Simulation summary

r²SCAN, on the structure from r²SCAN+rVV10, of the electrons alone, at long wavelengths gives Ag2LiSbS3 (Cc) a refractive index n (r2SCAN) of 2.676 and a birefringence Δn (r2SCAN) of 0.213. r²SCAN, on the structure from r²SCAN+rVV10, of the electrons alone gives CaCdSi2O8H4 (P1) a refractive index n (r2SCAN) of 1.719 and a birefringence Δn (r2SCAN) of 0.021.